r2SCAN meta-GGA predicts that RuB (space group P-6m2) (+1.2% biaxial strain in the (11-20) plane) has a mean atomic volume of 10.2 Å^3/atom.